Calculated properties

Task: estimate the HSE06-D3(BJ)//r2SCAN+rVV10 result for the etch step (*Ge)3GeCl + H2O(g) → (*Ge)3Ge(OH) + HCl(g) (H2O replacing Cl) on (111)-oriented germanium in which every top surface atom carries one Cl atom (1.25 nm² supercell) (remark: its k-points omit Γ, so the gap may be too wide).
Answer: calculated electronic band gap of the thin slab prior to the step, with surface states included 1.72 eV, vacuum-aligned HOMO level of the starting slab -6.54 eV, slab conduction band minimum (CBM) including surface states, relative to vacuum, before reaction -4.81 eV, calculated Eg of the thin slab at the TS, surface states included 1.73 eV, calculated electronic band gap of the thin slab model at the end of the step, including surface states, with any evolved gas removed 1.73 eV and highest occupied energy level of the slab relative to vacuum after the reaction step and removal of any gaseous product -6.47 eV